With HSE06 ΔSCF on r2SCAN+rVV10 geometries, we obtain for a Co atom (in C2CoO2; bonded to 2 C, and to 2 O of the surface) of the adsorbed product of the step O-H* + CoCp(CO)2 → O-Co(CO)2* + CpH on hydroxylated α-Al2O3(0001) surface with 15.3 bridging OH groups per nm² (at a coverage of 0.73/nm²) (remark: not checked against measurements; the product may have lower forms; less sure, as electrons probably drifted into a level that the hole pulls down; less sure for a transition metal in a compound) a Co 2p3/2 XPS binding-energy shift relative to the Co with 7 C neighbours in gas-phase CoCp(CO)2 of -1.39 eV.
With PBEsol ΔSCF on r2SCAN+rVV10 geometries, we obtain for a surface Co atom (bonded to 9 Co, and to Cl and Sn of the adsorbate; 0.1 Å above the adsorbate-free surface's top heavy atom) beside reacted SnCl4 (split into Sn (on Co) and 4 × Cl (on Co)) on pristine Co(0001) (at a coverage of 1.19/nm²) (remark: its lab check passed, but had no case like this; other products may be lower; about the mean of a spin-split line) an EB(Co 2p3/2) − EB(substrate Co 2p3/2) of -0.22 eV.
With PBEsol ΔSCF on r2SCAN+rVV10 geometries, we obtain for a Co atom (bonded to 5 C, and to 2 Al and 2 Ru of the surface) of intact adsorbed CoCp2 on clean (110) surface of RuAl (at a coverage of 1.00/nm²) (remark: not checked against measurements; partly dissociated, with a bond stretched by over 18%; may be in another magnetic state; at best metastable, as a reacted form is lower; less sure for a transition metal in a compound) a core-level Co 2p3/2 binding-energy shift (relative to Co bonded to 7 C in gaseous CoCp(CO)2, after adding the adsorbate-free surface's work function) of -3.66 eV.